compound & case & method & remark & mean bond distance around Ti [Å] & CN_eff(Ti) & mean bond distance around Sb [Å] & CN_eff(Sb) & mean bond distance around Sc [Å] & CN_eff(Sc) \\
\hline
anatase TiO$_{2}$ supercell of 16 formula units with 1 Sc and 1 Sb substituting for Ti & cell relaxed to zero stress, most favorable configuration found, in space group Pm & r²SCAN+rVV10 & not checked against measurements & 1.947 & 5.9 & 1.964 & 6 & 2.055 & 5.9 \\